Simulation summary

formula; space group; case; method; remark; conduction band minimum below the vacuum level [eV]
(110) orthorhombic ScCuSnS3 surface; Cmc21, #36; 3.6 Å slab; TM; -; 3.43
(110) tetragonal Pb4SnS5 surface; I4/m, #87; 19.7 Å slab; DFT-LDA; -; 3.97
monoclinic CrGaSe3; P21/m, #11; 2D slab, 1 monolayer; r2SCAN meta-GGA; -; 4.73
NaAg2TlSe2; P-3m1; (11-20) surface, 6.7 Å film; HISS+SOC; -; 3.75
(110) tetragonal CuBO2 surface; I-42d, #122; 6.1 Å slab; r2SCAN meta-GGA; -; 3.28
(100) tetragonal Li3UO4 surface; I4/mmm, #139; 6.7 Å slab; HSE06 hybrid DFT; -; 1.57
Pb2SnSSe2; P-3m1; (11-20) surface, 8.5 Å film; DFT (PBEsol); -; 3.63
(001) orthorhombic NaCuZrTe3 surface; Pnma, #62; 10.8 Å slab; HISS; -; 4.05
(11-20) trigonal Cs2PbF6 surface; P-3m1, #164; 6.4 Å slab; HSEsol; -; 3.23
Mg3N2; P63/mmc; (10-10) surface, 6.0 Å film; DFT (PBEsol); -; 2.97
In5P3Sb2; C2; (100) surface, 19.4 Å film; r2SCAN+D3(BJ); -; 3.51
Cu2SiS2Se; Imm2; (010) surface, 22.0 Å film; DFT (PBEsol); -; 4.25
Li2PdI6; -; Na incorporated on the Li sublattice in a sheet, substitution level 1/8; DFT (PBEsol); -; 5.30
(001) orthorhombic Cs2AgCl surface; Cmcm, #63; 4.9 Å slab; r2SCAN meta-GGA; -; 1.56
(010) monoclinic PbSnSTe surface; Cm, #8; 4.3 Å slab; r2SCAN+rVV10; -; 3.36
(11-20) rhombohedral NaInSe2 surface; R-3m, #166; 7.9 Å slab; r2SCAN meta-GGA; -; 3.35
(100) orthorhombic In5As2Sb3 surface; Imm2, #44; 9.0 Å slab; PBEsol+D3; -; 3.78
K2HSBr; P21/m; (010) surface, 9.6 Å film; DFT (PBEsol); -; 1.75
(001) pyrite-type GeN2 surface; -; 11.7 Å slab; rev-vdW-DF2; -; 4.37
(010) monoclinic AgGaSTe surface; Cc, #9; 8.4 Å slab; HSE06 hybrid DFT; -; 3.69
(001) monoclinic RuInO4 surface; P2/c, #13; 10.4 Å slab; r2SCAN meta-GGA; not the ground state; 5.44
(110) tetragonal Cd2OTe surface; I-42d, #122; 6.1 Å slab; N12-SX; doubtful: this k-mesh is coarse for a metal; 3.81
MgHgZnTe3; Cm; (010) surface, 6.7 Å film; DFT (PBEsol); -; 3.65
In2TeMoO8; Cmmm; (010) surface, 10.4 Å film; r2SCAN+D3(BJ)-ATM; -; 5.27